When U2OsC2 (I4/mmm, No. 139) is calculated with PBE, the magnetic moment is 0.0 Bohr magnetons per atom.

When Bi(OH)F2 (P21/m) is calculated with r2SCAN+rVV10, the volume is 12 Å3/atom.

We ran r2SCAN+rVV10 on Hf2OsCl2 (I4/mmm) (no spin) and found that its volume is 19 Å3/atom.

When antiperovskite La3SnN is calculated with PBE, the density ρ is 6.82 g cm⁻³, the signed distance to the hull of all other phases (positive above) is -100 meV/atom, the atomisation energy per atom is 5.22 eV/atom and the DOS at EF is 0.67 per eV per atom.